Computed values

bare monoclinic HfO2(001), surface O atom (bonded to 2 Hf, and to C of the adsorbate; 0.2 Å above the adsorbate-free surface's top heavy atom; one of 2 alike) beside intact adsorbed CoCp(CO)2, coverage 0.95 per nm²; r²SCAN+rVV10 (remark: the surface is metastable, as it has a lower form; a bond of the surface opens); minimum bond distance r_min(O–Hf) 2.15 Å; maximum bond distance r_max(O–Hf) 2.34 Å; surface–adsorbate O–C bond length 1.34 Å